When Ba3Pt2In9 (Immm) is calculated with r²SCAN, the average Bader volume of Ba is 27.9 Å^3, the average Bader volume of Pt is 28.7 Å^3 and the average Bader volume of In is 27.2 Å^3. When Cu₂GeS₂Se₂Zn (Pmn2₁) is calculated with r²SCAN, the Ge 4p PDOS per atom integrated over occupied states is 2.2, the Se 4p PDOS per atom integrated over occupied states is 4.7, the barycentre of the filled part of the Se 4p band referenced to the valence band edge Ev is -3.78 eV, the S 3p PDOS per atom integrated over occupied states is 4.8 and the barycentre of the filled part of the S 3p band referenced to the valence band edge Ev is -4.41 eV. We ran r²SCAN on CaFeN₃ (Pmma) and found that its orbital-resolved DOS at EF for Ca 3d (eV⁻¹ per Ca atom) is 0.063, its orbital-resolved DOS at EF for Fe 3d (eV⁻¹ per Fe atom) is 0.21 and its orbital-resolved DOS at EF for N 2p (eV⁻¹ per N atom) is 0.22. We ran r²SCAN on Y5Fe2Cu (I4/mcm) and found that its Y 4d PDOS per atom integrated over occupied states is 2.1, its DOS-weighted average of E − EF over occupied Y 4d states is -1.55 eV, its Fe 3d PDOS per atom integrated over occupied states is 6.8, its DOS-weighted average of E − EF over occupied Fe 3d states is -2.43 eV, its Cu 3d PDOS per atom integrated over occupied states is 9.7 and its DOS-weighted average of E − EF over occupied Cu 3d states is -3.11 eV. We ran r²SCAN on Mg₂Pd₂Sn (Immm) and found that its imaginary part of the interband dielectric function at 0.5 eV is 28, its imaginary part of the interband dielectric function at 0.75 eV is 43, its imaginary part of the interband dielectric function at 1 eV is 25, its imaginary part of the interband dielectric function at 1.25 eV is 15, its imaginary part of the interband dielectric function at 1.5 eV is 13 and its imaginary part of the interband dielectric function at 2 eV is 9.2. When CePa₃Se₈ (R3̄m) is calculated with r2SCAN+rVV10, the orbital-resolved DOS at EF for Ce 5d (eV⁻¹ per Ce atom) is 0.021, the orbital-resolved DOS at EF for Ce 4f (eV⁻¹ per Ce atom) is 2.05, the orbital-resolved DOS at EF for Pa 6d (eV⁻¹ per Pa atom) is 0.041, the orbital-resolved DOS at EF for Pa 5f (eV⁻¹ per Pa atom) is 1.02 and the orbital-resolved DOS at EF for Se 4p (eV⁻¹ per Se atom) is 0.027. We ran r²SCAN on AlCdLa₃S₇ (P6₃) and found that its modulus of elasticity in shear is 27.9 GPa, its Young's modulus E is 72.1 GPa, its ν is 0.29, its calculated density is 4.59 g/cc, its bulk modulus B is 56.3 GPa and its AU is 0.96. When MnNiO₈P₂ (P2₁/m) is calculated with r2SCAN+U, the bulk elastic modulus is 83 GPa. When Ag₂Cl₆HgNa₂ (C2/m) is calculated with r2SCAN+rVV10, the formation energy from the elements is -1.24 eV atom⁻¹. When FeHoSi (P4/nmm) is calculated with r²SCAN, the principal component of the electric field gradient at the iron site is -1.04 ×10²¹ V/m², the (Vxx − Vyy)/Vzz at the Fe site is 0.00, the principal component of the electric field gradient at the silicon site is 0.88 ×10²¹ V/m² and the (Vxx − Vyy)/Vzz at the Si site is 0.00. We ran r²SCAN on Ge₄Pd₂Sc₃ (C2/m) and found that its modulus of elasticity in shear is 50.8 GPa, its Young's modulus E is 132 GPa, its ν is 0.30, its calculated density is 6.58 g/cc, its bulk modulus B is 109 GPa and its AU is 0.96. When Au₂CY₆ (P2₁/c) is calculated with r²SCAN, the N(EF) with SOC is 1.07 per eV per atom.